DFT results

PBE0 gives Cs2 I6 Pb1 Sn1 (Pmn2_1, #31) (remark: doubtful: it includes the strain energy of another functional's geometry) a formation energy referenced to the Pnma phases of CsPbI3 and CsSnI3 of 0.122 meV atom⁻¹.